Simulation summary

GaSiSr (space group P-6m2), Al_Ga, 1 of 8 replaced
functional: r2SCAN+SOC
remark: doubtful: it includes the strain energy of another functional's geometry
substitutional energy: 0.28 eV

Bi2LaO6Sc (space group R3), P_O (site 2 of 2), 1 of 24 replaced
functional: r2SCAN+D3(BJ)
remark: doubtful: it includes the strain energy of another functional's geometry
substitutional energy: 5.35 eV

SeTe3W2 (space group P-3m1), P_Se, 1 of 8 replaced
functional: rVV10
remark: doubtful
substitutional energy: 0.90 eV

BPSe4 (space group P222), S substituting for Se (site 1 of 2), 1 in 32
functional: MACE-MPA-0 (machine-learned potential)
remark: doubtful: it includes the strain energy of another functional's geometry
substitutional energy: -0.33 eV

PtY2Zn3 (space group Pmm2), In_Zn (next to 2 Pt and 1 Zn), 1 of 24 replaced
functional: HSE
remark: doubtful: it includes the strain energy of another functional's geometry
substitutional energy: 0.09 eV

Heusler MnCo2Si (space group Fm-3m), In substituting for Mn, 1 in 8
functional: r²SCAN
substitutional energy: 2.71 eV

A15 PtV3, Cd_Pt, 1 of 8 replaced
functional: r²SCAN
substitutional energy: 3.06 eV

purple plague (gold dialuminide) (space group Fm-3m), Sb_Al, 1 of 16 replaced
functional: LDA
remark: doubtful: it includes the strain energy of another functional's geometry
substitutional energy: 1.32 eV

Al3As5Ga3P (space group P1), S_As (site 2 of 5), 1 of 10 replaced
functional: r2SCAN+D3(BJ)
remark: doubtful: it includes the strain energy of another functional's geometry
substitutional energy: 0.22 eV

CoNb2Si2 (space group C2/m), Al_Co, 1 of 6 replaced
functional: HSE
remark: doubtful: it includes the strain energy of another functional's geometry
substitutional energy: 0.90 eV

PtPd2Al (space group I4/mcm), Ga substituting for Pt, 1 in 8
functional: r²SCAN
substitutional energy: -0.62 eV

PtRhV6 (space group Pm-3), Pd_Rh, 1 of 4 replaced
functional: r²SCAN
substitutional energy: 0.89 eV

Cu3Au-type Cu3Pt, Pb_Pt, 1 of 8 replaced
functional: r2SCAN+SOC
remark: doubtful: it includes the strain energy of another functional's geometry
substitutional energy: 1.37 eV

Au3Pt2Y3 (space group P31m), Lu_Y, 1 of 9 replaced
functional: HSE
substitutional energy: 0.04 eV

MnS4Sc2 (space group C2/m), Au_Mn, 1 of 4 replaced
functional: r²SCAN
substitutional energy: 3.21 eV

Mg2SeTe (space group R3m), S_Se, 1 of 16 replaced
functional: optPBE-vdW
remark: doubtful: it includes the strain energy of another functional's geometry
substitutional energy: -0.41 eV